{"compound": "unsupported 6-cation-layer HfO2 (010) slab cleaved from the monoclinic P21/c phase", "system": "with 3 H2O taken up on each face per 26 Å² cell", "method": "HSE06 on r2SCAN+rVV10 geometries", "remark": "not checked against measurements; some molecules are loosely bound and turn easily; sensitive to the arrangement of H; the k-mesh can miss a band edge", "ionisation energy (mean of both faces) [eV]": 6.54, "electron affinity (mean of both faces) [eV]": 0.78, "calculated band gap (counting any surface states) [eV]": 5.8}
{"compound": "unsupported 3-cation-layer ZrO2 (111) slab cleaved from the monoclinic P21/c phase", "system": "with 4 H2O taken up on each face per 49 Å² cell", "method": "r2SCAN+rVV10", "remark": "the same calculation in HSE06 missed its lab check; sensitive to the arrangement of H; the k-mesh can miss a band edge", "ionisation energy (from the bulk band edge, mean of both faces) [eV]": 6.37}
{"compound": "freestanding (211)-oriented antipolar Pbca Hf0.5Zr0.5O2 thin film with a thickness of 5 cation layers", "system": "indexed on a 10.0 × 5.2 × 5.1 Å cell, Hf and Zr in alternate planes, with 4 H2O taken up on each face per 90 Å² cell", "method": "one-shot HSE06 on r2SCAN+rVV10 orbitals and geometries", "remark": "not checked against measurements; sensitive to the arrangement of H; the k-mesh can miss a band edge", "ionisation energy (face with the higher vacuum level) [eV]": 7.43, "ionisation energy (face with the lower vacuum level) [eV]": 7.06, "electron affinity (face with the higher vacuum level) [eV]": 1.82, "electron affinity (face with the lower vacuum level) [eV]": 1.45, "calculated band gap (counting any surface states) [eV]": 5.6}